DFT results

Formula, Symmetry, System, Functional, Remark, Result
diamond cubic elemental silicon, Fd-3m, "complex formed by substitutional Sb and a F interstitial defect, charge 0, atom: Sb with 4 Si at 2.56 to 2.71 Å, part of the defect", HSE06 ΔSCF on r2SCAN geometries, "such values missed their lab check, which had only other elements; one k-point can split like atoms by about 0.3 eV", core-level Sb 3d binding-energy shift (relative to Sb on Si's site at charge +1) -0.69 eV
monoclinic gallium sesquioxide, -, "substitutional Y on the Ga site, octahedral Ga site, neutral, 1e20 defects/cm³, averaged over directions", PBEsol (partly with r2SCAN force constants) + T-matrix and Boltzmann transport, "the same calculation in r2SCAN missed its lab check; probably a little high, from the phonon mesh", reduction of the lattice thermal conductivity at 300 K 19 %; added thermal resistivity at 300 K 13 m K/kW
diamond (carbon), -, "Li hopping between interstitial positions, path: the lowest for long-range travel, charge +1", DFT (r2SCAN), this method missed its lab check, migration barrier at a hydrostatic volume change of -1.5% 1.958 eV; migration barrier at a hydrostatic volume change of +1.5% 1.850 eV; migration barrier at -2% biaxial strain in the (001) plane in the most favourable orientation 2.030 eV; migration barrier at +2% biaxial strain in the (001) plane in the most favourable orientation 1.774 eV; migration barrier at -1% strain under uniaxial stress along [110] in the most favourable orientation 1.870 eV; migration barrier at +1% strain under uniaxial stress along [110] in the most favourable orientation 1.810 eV
SiH4 adsorbed on α-cristobalite SiO2(101) with 4.9 F per nm², -, "coverage 0.61 per nm², intact", r2SCAN+rVV10, not checked against measurements, adsorption energy (negative if bound) -0.20 eV
wurtzite aluminium nitride, -, "complex formed by substitutional Y on the Al site and a vacancy on the Al sublattice, net spin 1 μB at charge -2 and 0 μB at charge -3, in a metastable form at charge -3", HISS, such values missed their lab check, vertical emission energy if radiative (electron capture at charge -2) 2.19 eV; vertical photoionization energy (electron release from charge -3) 4.59 eV; vertical emission energy if radiative (hole capture at charge -3) 2.03 eV; vertical photoionization energy (hole release from charge -2) 4.43 eV
antipolar orthorhombic (Pbca) ZrO2 with Pb on 9.38% of the cation sites and compensating vacancies on 4.69% of the O sites, -, "stress-free, one quasi-random Zr29Pb3O61 cell", r2SCAN+rVV10, -, effective coordination number of Pb 5.6; mean bond length of Pb 2.427 Å; effective coordination number of Zr 6.5; mean bond length of Zr 2.138 Å; effective coordination number of O 3.3; mean bond length of O 2.144 Å
a-Si3N4 with an areal density of 4.3 per nm² for NH2 and 4.3 per nm² for NH, -, "1,2,4-triazole adsorbed, 1.16 nm² cell", HSE06-D3(BJ)//r2SCAN+rVV10, not checked against measurements; one patch of a glass that a learned potential made; the slab has a lower form, molecular adsorption energy (negative if bound) -1.12 eV
clean copper (111) surface, -, "reaction RuO4 → RuO3* + O* at a full inhibitor layer of methanethiol (bound by MeSH → CH3S* + ½ H2; 6.1 per nm²), less one molecule per cell,, 1.48 nm² cell, gas at 10 Pa", transition-state theory on optB88-vdW//r2SCAN+rVV10, "not checked against measurements; an unconfirmed saddle; the inhibitors move aside, over an unknown barrier; the product can fall back, so it assumes a further step that takes 1 s; with estimated vibrations", "log10 of the net rate per site in s⁻¹, ignoring competing reactions (150 °C) -11.0; log10 of the net rate per site in s⁻¹, ignoring competing reactions (250 °C) -8.8; log10 of the net rate per site in s⁻¹, ignoring competing reactions (350 °C) -7.2"
hydrogenated a-C containing 36 atom % H (C96H54 supercell), -, "one NO molecule, at one cell's lowest site, centred 2.25 Å from the nearest atom of the undisturbed glass, closest contact O to H 2.31 Å", rev-vdW-DF2 on r2SCAN+rVV10 geometries, not checked against measurements; the glass is a bond-switching model; the search can miss sites where the gas takes an electron or reacts, "solution energy (from the free gas, negative if bound) -0.28 eV"
clean tungsten (110) surface, -, "reaction [S]* + Mo(CO)6 → [S]Mo(CO)5* + CO at a full inhibitor layer of benzenethiol (bound by PhSH → C6H5* + S* + ½ H2; 2.0 per nm²), 1.48 nm² cell, gas at 10 Pa", transition-state theory on r2SCAN+rVV10, not checked against measurements; with estimated vibrations, Arrhenius activation energy of desorption of the gaseous product (250 °C) 1.85 eV; log10 of the prefactor of desorption of the gaseous product in s⁻¹ (250 °C) 18.0; log10 of the rate constant of desorption of the gaseous product in s⁻¹ (250 °C) 0.2
TiSi2, Fddd, "free-standing 2.98 nm thick (001) film, with a the shortest axis and c the longest, 14 atomic layers, 300 K, current along [1-10], by projection on atomic spheres", DFT (r2SCAN), -, share of the ballistic conductance carried by surface states (over 75% of their weight within 5 Å of the surface) 10 %
amorphous In-Ga-O with In:Ga = 1:2, -, "O atom (bonded to 2 In and 1 Ga at 1.88 to 2.33 Å), defect-free, quenched sample 2", DFT (r2SCAN), "such values missed their lab check; a learned potential made the glass; the sign means little, as η is near 1", quadrupole coupling C_Q of ¹⁷O 4.83 MHz; field-gradient asymmetry η 0.92